{"compound": "F-terminated m-HfO2(-111) (18.3 F nm⁻²)", "system": "F atom (bonded to C, and to Hf of the surface) of intact adsorbed CHF3, adsorbed at an areal density of 0.76/nm²", "method": "r²SCAN ΔSCF on r²SCAN+rVV10 geometries", "remark": "its lab check passed, but had no case like this; the surface is metastable, as it has a lower form", "F 1s binding energy (referenced to the vacuum level of the adsorbate-free surface, calibrated to one measured line) [eV]": 694.18}